Calculated properties

1. α-quartz GeO2 (P3121): WC lowest zone-center optical phonon frequency (negative if imaginary) 117.0 cm⁻¹